DFT results

Within r2SCAN+rVV10, P on Bi's site in rhombohedral Bi2Se3 (R-3m) is found to have a distance from the P atom to its nearest neighbour, Se (charge 0) of 2.35 Å and a displacement of the P atom from the lattice site (charge 0) of 0.26 Å. P in an interstitial position in cristobalite-like germanium diselenide (I-42d, tetragonal) was studied in r2SCAN+rVV10, where its distance from the P atom to its nearest neighbour, Se (charge +3) equals 2.47 Å. Within hybrid DFT (HSE06), free-standing 2H-WSe<sub>2</sub> monolayer with P at the W site (remark: such sites, shapes and spins missed their lab check) is found to have a distance from the P atom to its nearest neighbour, Se (charge +1) of 2.36 Å, a Bader charge of the P atom (charge +1) of 0.22 e, a net spin moment (charge 0) of 1 μB, a distance from the P atom to its nearest neighbour, Se (charge 0) of 2.36 Å, a Bader charge of the P atom (charge 0) of 0.24 e and a net spin moment (charge -1) of 0.0 μB.